Calculated properties

Formula	Symmetry	Case	Method	Remark	Result
monoclinic HfO2	P21/c	interstitial Ru, net spin 1 μB at charge +1 and 0 μB at charge 0	DD-r²SCAN	-	ΔQ in the one-dimensional configuration coordinate diagram (+1/0) 2.70 amu^½ Å; largest shift in atomic position between the relaxed +1 and 0 charge states 0.14 angstrom
amorphous InGaZnO4 cooled from the melt at 3 K/ps	-	O atom (bonded to 2 In, 1 Ga and 1 Zn; 3.24 Å from the defect) at interstitial H (charge -1; as H on metal; nearest metals Zn at 1.5 Å, Ga at 2.5 Å, Ga at 2.7 Å, In at 2.9 Å and Ga at 3.0 Å)	HSE06 on r²SCAN geometries	such values missed their lab check; a learned potential made the glass; usually not the lowest form at this charge; includes a lasting rearrangement of the glass	¹⁷O QCC (C_Q) 2.21 MHz
Ta	Im-3m	freestanding 1.81 nm thick membrane with (111) surface orientation, made, 19-layer slab at 300 K, current in the [1-21] direction	RPBE on rescaled r²SCAN geometries	not checked against measurements; functionals differ widely on its moments	ballistic conductance divided by width (G_b/W) 16.9 G₀/nm; ballistic conductance per unit cross-sectional area 0.716 ×10¹⁵ S/m²; ratio of ballistic conductance per cross-sectional area to that of the bulk 0.421; conductivity ratio σ/σ_bulk assuming equal, constant relaxation times 0.179
initially bare CoSi2(111), ending in a Si-Co-Si trilayer, after adsorbing 3.6 F per nm²	-	1.10 nm² surface cell	r²SCAN+rVV10	from a provisional projection	back-bond strength as mean ICOHP before modification, Si–Co bonds that stay intact at surface Si bonding to 1 added F -2.43 eV; mean ICOHP of remaining silicon–cobalt back bonds after the modification at surface Si attached to 1 added F -2.21 eV
Zn2BaSi2	I4/mmm	r2SCAN-relaxed structure	r²SCAN + spin-orbit coupling	-	(ρ₀λ)_a, constant mean free path 25.5 ×10⁻¹⁶ Ω m²; ρ₀λ product along c (constant mean free path approximation) 38.9 ×10⁻¹⁶ Ω m²; resistivity-mean free path product ρλ in the constant-λ approximation (from the orientationally averaged conductivity) 28.8 ×10⁻¹⁶ Ω m²
silanol-terminated SiO2(101) in the α-cristobalite structure, α_OH = 4.9 OH/nm² (single silanols only)	-	reaction O-SiH2(NEt2)* + H2O → O-SiH2(OH)* + HNEt2 (co-reactant's ligand exchange; following O-H* + SiH2(NEt2)2 → O-SiH2(NEt2)* + HNEt2; the grafted Si is bonded to one O of the surface), 1.63 nm² surface cell	r²SCAN+rVV10	-	Si-O bond length of the newly formed bond in the product 1.66 angstrom; H-O bond length of the newly formed bond in the product 0.96 angstrom
substitutional Sn on Mo sites at the (112)[1-10] symmetric tilt grain boundary of C11b-MoSi2	-	one impurity atom per 0.82 nm²	r2SCAN	not checked against measurements	segregation energy at the most stable site, relative to a substitutional site in bulk MoSi2 (negative = favorable segregation) -2.94 eV
amorphous Al2O3 with 7.2×10¹⁴ OH/cm²	-	reaction [C2H5S]* + Mo(CO)6 → [C2H5S]Mo(CO)5* + CO at a full inhibitor layer of ethanethiol (bound by EtSH + OH* → C2H5S* + H2O; 4.5 per nm²), less one molecule per cell,, 1.11 nm² supercell	HSE06-D3(BJ)//r²SCAN+rVV10	not checked against measurements; one patch of a glass that a learned potential made; the slab has a lower form	TS energy relative to separated reactants 0.57 eV; activation barrier from the adsorbed state 1.32 eV; reaction energy before product desorption, relative to the separated reactants -0.16 eV; reaction energy from the separated reactants to the separated products 0.06 eV